DFT results

intermetallic CrRu4Ga2Al (space group P4/mmm) by r²SCAN (remark: the magnetic order is undecided) → total magnetic moment per atom 0.1 Bohr magnetons per atom
IrTeF7 (space group P1) by r2SCAN+rVV10 → total magnetic moment per atom 0.0 Bohr magnetons per atom
Lu2Fe9Ga (space group P-6m2), (0001) surface by r²SCAN → E_surf 1.7 J/m²
cadmium oxide CdO (space group P63/mmc) by r2SCAN+rVV10 → total magnetic moment per atom 0.0 Bohr magnetons per atom
WSeF2 (space group P31m) by r2SCAN+U+rVV10 (remark: without spin-orbit coupling) → calculated E_gap 0.1 eV
vanadium molybdenum oxide V2MoO8 (space group Pmn21), NSP calculation by r2SCAN+rVV10 → shear modulus of elasticity 45.1 GPa, tensile modulus 116 GPa
Ta5W2Fe6 (space group R-3m), double counting: fixed, bands: pbesol, kelvin: 600 by PBEsol+DMFT at 600 K with a fixed double counting → smaller of the magnetic-ion shares of the valence and conduction band edge states in DMFT, taken as 0 when no gap exists or a wide band sets it 0.00 %
LaSbSe (space group C2/m) by HSE → calculated E_gap 0.0 eV
GdBrCl (space group R3m) by r2SCAN+rVV10 → shear modulus of elasticity 15 GPa, tensile modulus 37 GPa
rubidium copper oxide Rb3Cu2O5 (space group Cmcm) by r2SCAN+U → formation enthalpy -1.0 eV/atom
calcium ruthenium oxide CaRu2O5 (space group Pbam) by r²SCAN → largest site-resolved magnetic moment 1.00 μB, net magnetization 0.00 T, lowest energy among non-FM spin configurations, referenced to FM -67 meV per magnetic atom
niobium molybdenum antimonide Nb5MoSb2 (space group P42/mcm) by the RPA on a reaction (on r2SCAN's orbitals) → −ΔE_RPA for H2 uptake 0.27 eV per molecule
Cr3Fe3Ge2B (space group P-62m) by r²SCAN → theoretical density 7.42 g/cm³, decomposition energy ΔEd (compound minus competing phases) 118 meV per atom, crystal binding energy relative to isolated atoms 4.28 eV/atom, density of states at the Fermi level 0.59 per eV per atom
magnesium iron selenide Mg2Fe2Se5 (space group P-3m1) by r2SCAN+rVV10 → theoretical density 4.50 g/cm³, decomposition energy ΔEd (compound minus competing phases) 75 meV per atom, crystal binding energy relative to isolated atoms 3.79 eV/atom
platinum aluminum niobium oxide PtAlNbO6 (space group P-1) by r²SCAN → average volume per atom 10 Å³ per atom
intermetallic Y2Ti3Ni (space group R-3m) by r²SCAN → theoretical density 5.21 g/cm³, decomposition energy ΔEd (compound minus competing phases) 226 meV per atom, crystal binding energy relative to isolated atoms 4.42 eV/atom, density of states at the Fermi level 1.24 per eV per atom